Computed values

HSE06 hybrid DFT predicts that Sr₁₆ZrSn₁₅O₄₈ (I4/m) has a calculated energy band gap of 3.79 eV. an optimally tuned hybrid with spin-orbit coupling predicts that CuZn₂AlS₄ (I-42m) has a calculated energy band gap of 3.54 eV.